Simulation summary

Compound & Space group & Theory & Crystal density [g/cm^3] & Formation energy with respect to competing phases [meV per atom] & Cohesion energy [eV/atom] \\
\hline
Ba2ScRuO6 (barium scandium ruthenium oxide) & Fm-3m & r2SCAN+rVV10 & 6.42 & -109 & 6.09 \\